Computed values

formula & space group & theory & n-type Fermi-level limit below E$_C$ [eV] & VBM-referenced Fermi energy at the hole-doping limit [eV] \\
\hline
LaCa$_2$GeS$_4$Cl$_3$ & Cmc2$_1$ & the study of doping limits (r2SCAN, against HSE06's band edges) & 1.12 & 1.29 \\